{"formula": "CH4 on amorphous SiO2 with 4.1 OH/nm²", "case": "coverage 0.69 per nm², intact", "xc": "ωB97M-V//r²SCAN+rVV10", "remark": "the same calculation in r2SCAN+rVV10 missed its lab check; one small patch, and a learned potential made the glass; the surface is metastable, as it has a lower form", "adsorption energy E_ads (negative = exothermic) [eV]": -0.22}